Q: What does r²SCAN+rVV10 give for Rb2SeBr2Cl4 (space group I4/mmm, #139)?
A: The shortest Se–Cl distance is 2.42 Å, the shortest Se–Br distance is 2.57 Å and the shortest Rb–Cl distance is 3.57 Å.